Simulation summary

Within vdW-DF-cx, a Ta dopant on a Ti site in titanium disilicide (TiSi2) (C2/c, monoclinic) (1 out of 10) (remark: doubtful: it includes the strain energy of another functional's geometry) is found to have a substitutional energy of 0.79 eV.
Ta substituting for Nb in NbTe5 (Cmcm) (1 in 6) was studied in TM (remark: doubtful: it includes the strain energy of another functional's geometry), where its substitutional energy equals 0.38 eV.
Within r2SCAN+D3(BJ)+SOC, a S dopant on an As site (site 2 of 2) in ordered In0.5Ga0.5As0.375Sb0.625 (P1, triclinic) (1 out of 6) (remark: doubtful) is found to have a substitutional energy of -0.16 eV.
A Pt dopant on an Ag site (site 3 of 4) in Pd3Ag7 (P-1, triclinic) (1 out of 21) was studied in r2SCAN+SOC (remark: doubtful: it includes the strain energy of another functional's geometry), where its substitutional energy equals 0.10 eV.
Within LDA, a Ru dopant on a Rh site (site 1 of 2) in La8Rh5Co (I-4, tetragonal) (1 out of 10) (remark: doubtful: it includes the strain energy of another functional's geometry) is found to have a substitutional energy of 1.17 eV.
A Sn dopant on a S site in tungstenite (tungsten disulfide) (P6_3/mmc, hexagonal) (1 out of 16) was studied in r2SCAN+D3(BJ), where its substitutional energy equals 3.75 eV.
A La dopant on a Ti site in anatase titanium dioxide (I4_1/amd, tetragonal) (1 out of 10) was studied in r2SCAN+rVV10, where its substitutional energy equals 3.77 eV.
Within LDA, a Sr dopant on a Na site in KNa2Cu3P2 (R-3m, rhombohedral) (1 out of 8) (remark: doubtful: it includes the strain energy of another functional's geometry) is found to have a substitutional energy of -0.71 eV.